Computed values

[HSE06] AgSn2Bi (space group P21/m), (010) surface, 13.0 Å film: calculated band gap = 0.00 eV